Within RPBE + transition-state theory with r²SCAN vibrations, LuSi (lutetium monosilicide) in Cmcm, no. 63 (stoichiometric composition) (remark: the same calculation in r2SCAN missed its lab check on diffusion in compounds; a lower path may exist) is found to have an activation energy for net-transport (non-tracer) diffusion of Lu along the c axis at 300 °C of 3.96 eV, a log10 of the mass-transport (non-tracer) diffusion coefficient of Lu along the c axis in cm²/s at 100 °C of -54.1, a log10 of the mass-transport (non-tracer) diffusion coefficient of Lu along the c axis in cm²/s at 300 °C of -35.4 and a log10 of the mass-transport (non-tracer) diffusion coefficient of Lu along the c axis in cm²/s at 400 °C of -30.2.